Calculated properties

formula, space group, case, method, remark, result, lab value
K2PtIBr3, No. 38, -, GGA-PBEsol, doubtful, one-third of the trace of the high-frequency dielectric tensor 3.335; n_∞ (orientational average) 1.826, -
nickel indium carbide (Ni6In2C), No. 225, "(111)-oriented surface, 13.0-Å-thick slab", r²SCAN, -, surface energy σ 1.4 J m⁻², -
calcium nickel copper silicide (Ca2Ni3CuSi2), No. 156, "(11-20)-oriented surface, 7.9-Å-thick slab", r²SCAN, -, vacuum work function 3.9 eV, -
CdZn5S6, Cm, "neutral Zn vacancy (site 4 of 5), 24-atom cell", PBEsol+D3(BJ), "doubtful: the moment doesn't fit the electron count, so bands are partly filled on this k-mesh", net spin magnetic moment per cell 1.358 μ_B; maximum local spin moment 0.182 μ_B, -
W, Pm-3n, "(110) surface, 15.1 Å film", HSE, -, density of states within about 0.2 eV of the Fermi energy 0.569 states/eV per atom, -
Pb4AsSbBr2, No. 10, "Br-site Te (Te_Br) (site 2 of 2), 1/8 substitution", r²SCAN, -, lattice parameter a 7.769 Å; unit-cell parameter b 4.458 Å; cell length c 7.950 Å; average distance from the dopant site to its 6 nearest neighbors 3.233 Å; relative change in mean atomic volume 0.108 %, -
yttrium monoaluminate (YAlO3), No. 74, -, vdW-DF-cx, doubtful: it includes the strain energy of another functional's geometry, enthalpy of formation -3.7 eV/atom, "YAlO3 (perovskite, Pnma): formation enthalpy = -1813.4 kJ/mol, or -3.7589 eV/atom (298 K)"
Sn3Ge3Si, No. 8, "neutral Sn monovacancy (V_Sn) (site 4 of 6), calculated in a cell of 42 atoms", SG4, doubtful, density of states within about 0.4 eV of the Fermi energy 0.200 states/eV per atom, -
indium gallium arsenide (InGa3As4), No. 38, -, r²SCAN, -, calculated band gap E_g 0.6 eV, "In0.25Ga0.75As (alloy, F-43m): band gap = 1.18 eV (film, strained on GaAs, optical measurement)"
In4AlP4Sb, No. 44, "neutral antisite Sb on the P sublattice (Sb_P) (site 4 of 4), calculated in a cell of 30 atoms", HISS, -, calculated largest energy gap near the Fermi level 1.319 eV; calculated occupied-unoccupied gap 1.319 eV, -
Y2NiAl8, P4/mmm, "neutral Ni-on-Al antisite (site 3 of 3), 33-atom cell", r²SCAN, -, average outward displacement of the defect's nearest neighbors -0.067 Å; largest displacement of a host atom 0.332 Å, -
Sc6Se2S3, No. 12, -, r²SCAN, -, density of states within about 0.4 eV of the Fermi energy 0.523 states/eV per atom, -
Y2Sc2Cu4O4TeSe3, No. 107, -, GGA-PBEsol, -, mean atomic volume 16 Å^3/atom, -
NiCu4, I4/mmm, -, r²SCAN, -, lattice parameter a 2.515 Å; cell length c 17.70 Å, -
Y-Pd-Zn-Cd compound Y3Pd3Zn2Cd, No. 38, -, AM05, doubtful: it includes the strain energy of another functional's geometry, enthalpy of formation -0.7 eV/atom, -
Pt-Pd-Ni compound Pt4Pd3Ni, No. 12, "neutral Pt monovacancy (V_Pt) (next to 3 Ni, 5 Pd and 4 Pt), calculated in a cell of 32 atoms", r²SCAN, -, density of states within about 0.4 eV of the Fermi energy 1.169 states/eV per atom; spin polarization near E_F -19.00 %; net spin magnetic moment per cell 10.68 μ_B; maximum local spin moment 1.211 μ_B, -
calcium magnesium antimonide (CaMgSb), No. 139, "(100)-oriented surface, 8.8-Å-thick slab", r²SCAN, -, EA 3.6 eV, -
Pb4GeTe5, No. 166, "(11-20)-oriented surface, 8.9-Å-thick slab", GGA-PBEsol, -, calculated lowest direct band-gap energy E_dir 0.751 eV, -
Hg2Zn2Se3Te, P-4m2, -, HSE, doubtful, calculated largest energy gap near the Fermi level 0.564 eV, -
Ca-Y-Ru compound CaY2Ru, No. 123, "(110)-oriented surface, 9.6-Å-thick slab", r²SCAN, -, surface energy σ 1.0 J m⁻², -
B2 NiMn, No. 221, "Mn-site Zn (Zn_Mn), doped with 6.25% zinc", r²SCAN, -, density of states within about 0.4 eV of the Fermi energy 0.498 states/eV per atom; spin polarization near E_F -37.61 %; net spin magnetic moment per cell 70.19 μ_B; maximum local spin moment 3.758 μ_B, -
La2Pd4BiSb3, P-4m2, "neutral Sb interstitial, 30-atom cell, from the pure elements", r²SCAN, -, ΔE_f 2.0 eV, -
WPt6Ni, P4/mmm, "neutral Pt vacancy (next to 8 Pt and 4 W), 32-atom cell", HISS, -, density of states within about 0.4 eV of the Fermi energy 0.368 states/eV per atom; spin polarization near E_F -32.07 %; maximum local spin moment 0.992 μ_B, -
dizirconium silicide (Zr2Si), No. 140, "Zr-site Nb (Nb_Zr), 1/16 substitution", GGA-PBEsol, -, energy of substitution 0.3 eV, -
uranium iron silicide (UFeSi), No. 62, "(010)-oriented surface, 7.7-Å-thick slab", SOGGA, -, density of states within about 0.2 eV of the Fermi energy 1.612 states/eV per atom, -
YSiO, No. 166, "(11-20)-oriented surface, 7.5-Å-thick slab", EV93, -, EA 3.2 eV, -
PdSe6Br2, No. 2, "Br-site Te (Te_Br), 1/6 substitution", r2SCAN+D3(BJ), -, energy of substitution 1.2 eV, -
indium aluminum nitride (In3Al5N8), No. 8, "Al-site Sn (Sn_Al) (site 4 of 5), 1/10 substitution", r²SCAN, doubtful, net spin magnetic moment per cell 0.333 μ_B; maximum local spin moment 0.049 μ_B, -
potassium hexachloromanganate(II) (K4MnCl6), No. 229, "Cl-site S (S_Cl), 1/18 substitution", SevenNet-0+D3(BJ) (machine-learned potential), -, energy of substitution 2.1 eV, -
Ti2ZrMoSe8, -, "S substituting for Se (next to 1 Mo and 2 Ti) in a sheet, 1 in 16", HSE, -, density of states within about 0.4 eV of the Fermi energy 0.162 states/eV per atom; spin polarization near E_F 70.69 %; net spin magnetic moment per cell 4.219 μ_B; maximum local spin moment 1.840 μ_B, -
Li2SO4, Cmcm, "neutral Li vacancy (4-fold site), 42-atom cell, from the pure elements", DFT-LDA, doubtful: it includes the strain energy of another functional's geometry, ΔE_f 5.5 eV, -
niobium ruthenium germanide (NbRu3Ge2), No. 123, "(110)-oriented surface, 4.2-Å-thick slab", r²SCAN, -, density of states within about 0.2 eV of the Fermi energy 0.943 states/eV per atom, -